- Bi2TaNbO8 (bismuth tantalum niobium oxide) in Pm, No. 6: LDA (remark: doubtful: it includes the strain energy of another functional's geometry) excess enthalpy over a mechanical mixture of Pmn21 BiTaO4 and Pmn21 BiNbO4 -0.190 meV/atom